Computed values

wurtzite GaN with Sr on 16.7% of the cation sites and Sn on 16.7% of the cation sites, stress-free, one quasi-random Ga32Sr8Sn8N48 cell / r²SCAN+rVV10 (remark: not checked against measurements; the gap is narrow, which makes responses unsure; linear only in small strains) / v_L along c at constant D 6.28 km s⁻¹
wurtzite GaN with Zn on 25% of the cation sites and Ge on 25% of the cation sites, stress-free, one quasi-random Ga24Zn12Ge12N48 cell / HSE06 hybrid DFT (remark: not checked against measurements) / v_L along c at constant D 7.90 km s⁻¹
(Sr, Zr)-codoped w-GaN with Sr on 8.33% and Zr on 8.33% of cation sites, 0 GPa, Ga40Sr4Zr4N48 quasirandom supercell, single configuration / r²SCAN+rVV10 (remark: not checked against measurements) / v_L along c at constant D 7.15 km s⁻¹